First-principles data

We ran DFT-PBEsol on a substitutional Ga impurity at the Si site (Ga$_{Si}$) (site 1 of 4) in Ge$_2$Si$_2$C (space group R3m) (8.33% Ga) and found that its DOS near E$_F$ (about ±0.4 eV) is 0.179 states/eV per atom.